Compound  Space group  Case  Theory  Remark  Result
LaHfFe10  No. 47  -  r²SCAN with spin–orbit coupling  -  m_orb(La) for M ∥ c -0.015 μB; m_orb(Hf) for M ∥ c -0.055 μB; orbital moment μL of La for b-axis magnetisation -0.014 μB; orbital moment μL of Hf for b-axis magnetisation -0.057 μB
AgCu2Cl6  No. 2  -  r²SCAN+rVV10 shifted to the HSE06 gap  -  index of refraction n for 589 nm light 2.76
LuAl3C3  P63/mmc  -  HSE06 with spin–orbit coupling  -  undoped electrical conductivity over relaxation time at room temperature 3.1e-06 ×10¹⁸ per Ω m s
Y2Pd5Au  No. 55  -  r2SCAN  -  zz component of the Au electric-field-gradient tensor in its principal axis system -18.0 ×10²¹ V/m²; ηQ(Au) 0.12; Au NQCC (absolute value) 238 MHz; highest ν_NQR(Au) 119 MHz
Li2Cu2PaTe4  C2/m  -  r²SCAN+rVV10 shifted to the HSE06 gap  -  b-axis refractive index at 589 nm 3.33; refractive index n for 589 nm light polarised almost normal to the a–b plane 3.34; refractive index at 589 nm in a direction 3° from the a axis 4.09
MnPtSnO6  P42nm  at 300 K  r²SCAN+U  -  cutoff frequency for 50% of the phonon heat transport 88 cm-1; cutoff frequency for 90% of the phonon heat transport 171 cm-1
Y3AuN  No. 63  197Au Mössbauer spectroscopy  r2SCAN  -  quadrupole splitting ΔEQ of Au 3.41 mm/s; zz component of the Au electric-field-gradient tensor in its principal axis system 32.1 ×10²¹ V/m²; ηQ(Au) 0.12
IrPd2Bi4  No. 12  193Ir Mössbauer spectroscopy  r2SCAN  -  quadrupole splitting ΔEQ of Ir 0.67 mm/s; zz component of the Ir electric-field-gradient tensor in its principal axis system 4.22 ×10²¹ V/m²; ηQ(Ir) 0.47
R-Nb2O5  -  W incorporated on the Nb sublattice  r²SCAN with HSE06 band edges  further charges may be stable  transition level ε(+1/0) measured from the VBM 3.19 eV; transition level ε(+1/0) measured down from the CBM 0.54 eV
Ba3ScTe5  P63/mcm  -  HSE06 with spin–orbit coupling  -  Seebeck coefficient along c at zero doping and T = 300 K 1 uV/K; Seebeck coefficient along c at zero doping and T = 600 K 2 uV/K
C22H12N4  No. 2  -  r²SCAN+rVV10 shifted to the HSE06 gap  -  index of refraction n for 589 nm light 3.58
CrPd3Pt4  No. 139  -  r²SCAN with spin–orbit coupling  -  magnetocrystalline anisotropy constant -2.54 MJ/m³; magnetocrystalline anisotropy energy -1.9 meV per magnetic atom
BaSrMgAsP  No. 36  -  r²SCAN with spin–orbit coupling  -  Seebeck tensor component Sbb at 600 K without doping -279 uV/K
MnNiRhPt  No. 47  -  r²SCAN with spin–orbit coupling  -  magnetocrystalline anisotropy constant 1.41 MJ/m³; magnetocrystalline anisotropy energy 0.24 meV per magnetic atom; anisotropy field Ba 13 T; magnetic hardness parameter κ 4.73; theoretical (BH)_max 16 kJ/m³
α-Bi2Ti4O11  -  Nb incorporated on the Ti sublattice, 8f (0.05, 0.25, 0.64), growth conditions giving the lowest defect formation energy  r²SCAN with HSE06 band edges  -  defect formation energy of the +1 charge state for EF at the valence band edge -2.42 eV; defect formation energy of the -1 charge state for EF at the valence band edge 4.51 eV
Zn2MoO4(TeO3)  P21  -  r2SCAN  -  per-axis rms displacement of Zn atoms from equilibrium at 298 K 0.099 angstrom; per-axis rms displacement of Mo atoms from equilibrium at 298 K 0.093 angstrom; per-axis rms displacement of Te atoms from equilibrium at 298 K 0.090 angstrom; per-axis rms displacement of O atoms from equilibrium at 298 K 0.121 angstrom